Formula & Case & Method & Remark & Smallest-magnitude principal component of the indium-115 hyperfine interaction [MHz] & A(¹¹⁵In) principal value (second largest in magnitude) [MHz] & Principal ¹¹⁵In hyperfine coupling constant of largest magnitude [MHz] \\
\hline
bixbyite In$_2$O$_3$ & H$_\text{i}$–O$_\text{i}$ pair, charge 0, spin 1/2, about C1 symmetry, nucleus: In with 6 O at 2.17 to 2.24 Å, 2.64 Å from the atom with the most spin & HSE06 & this charge is never the stable one; the isotropic part lacks core polarization & -47.8 & -48.3 & -53.7 \\